Within DFT-r2SCAN, cubic ZnSe (F-43m, #216) (in tension along [110], other stresses relaxed) is found to have a distance between the Zn-Se neighbours that the load stretches most (at 0% tensile strain) of 2.454 Å, a distance between the Zn-Se neighbours that the load stretches most (at 1% tensile strain) of 2.461 Å, a distance between the Zn-Se neighbours that the load stretches most (at 2.5% tensile strain) of 2.470 Å, a distance between the Zn-Se neighbours that the load stretches most (at 5% tensile strain) of 2.490 Å, a distance between the Zn-Se neighbours that the load stretches most (at 7.5% tensile strain) of 2.511 Å and a distance between the Zn-Se neighbours that the load stretches most (at 10% tensile strain) of 2.534 Å.